First-principles data

When iron gallium silicide (FeGa2Si) (P63/mmc) (-2.4% (0001) biaxial strain) is calculated with HSE06, the calculated bandgap energy is 0.00 eV.
We ran HSEsol+SOC on magnesium zinc telluride (MgZnTe2) (I-42d) (-0.5% (110) biaxial strain) and found that its calculated bandgap energy is 2.44 eV.
We ran r2SCAN50 on cesium gold sulfide (CsAu3S2) (P-3m1) and found that its calculated bandgap energy is 5.50 eV.
We ran HSE06 on NaPt2Se3 (R-3m) and found that its calculated bandgap energy is 1.34 eV.
When NiCaPN (P4/nmm) is calculated with HSE06, the calculated bandgap energy is 0.00 eV.
When Z-phase CrTaN (+1.5% (001) biaxial strain) is calculated with HSE06, the calculated bandgap energy is 0.00 eV.
When GaIn3Se2S2 (R3m) is calculated with r2SCAN+rVV10, the calculated bandgap energy is 1.09 eV.
When GeSiC2 (R3m) (at 20 GPa) is calculated with LDA, the calculated bandgap energy is 0.00 eV.
We ran BLYP on MgRhAl intermetallic (P-62m) and found that its calculated bandgap energy is 0.00 eV.
We ran HSE06 on Ca3Al2Se6 (R3) and found that its calculated bandgap energy is 2.51 eV.
We ran HSE06 on Ga5PAs3Sb (R3m) (with the lattice vectors of In5PAs3Sb) and found that its calculated bandgap energy is 0.00 eV.
We ran r2SCAN on AgTi4 (I4/mmm) (+4.5% shear strain between [100] and [001]) and found that its calculated bandgap energy is 0.00 eV.
When AlB2P2Sb (P3m1) (on the lattice of GaB2P2Sb) is calculated with sX-LDA, the calculated bandgap energy is 0.70 eV.
When Mo3W5 (Pmm2) is calculated with r2SCAN+SOC, the calculated bandgap energy is 0.00 eV.
We ran HSE06 on indium aluminum phosphide (In3Al4P7) (R3m) and found that its calculated bandgap energy is 2.01 eV.
When Nb3Mo2 (Fmmm) is calculated with HSE06, the calculated bandgap energy is 0.00 eV.
We ran AM05 on indium gallium aluminum phosphide (InGa2Al2P5) (Imm2) and found that its calculated bandgap energy is 1.39 eV.
We ran HSE06 on CsAgZnTe2 (I-4m2) and found that its calculated bandgap energy is 1.54 eV.
When orthorhombic tridymite (SiO2) (C2221) is calculated with DD-RSH-CAM, the calculated bandgap energy is 10.99 eV. In experiments on SiO2 (quartz, P3121), the band gap is 9.0 eV (approximate).
We ran HISS+SOC on gold copper indium selenide (AuCuIn2Se4) (I-4) and found that its calculated bandgap energy is 0.79 eV.
We ran HISS+SOC on KAcPb2Se4 (I4/mmm) and found that its calculated bandgap energy is 0.80 eV.
We ran HSE06 on Ca10CuAg intermetallic (I4/mmm) (-2.4% (110) biaxial strain) and found that its calculated bandgap energy is 0.00 eV.
When Cd3Y6Al2In intermetallic (Immm) is calculated with vdW-DF2, the calculated bandgap energy is 0.00 eV.
When InBiSb2Te6 (R3m) is calculated with OFR2 (remark: doubtful: the gap is so narrow that the bands may be crossed or inverted), the calculated bandgap energy is 0.07 eV.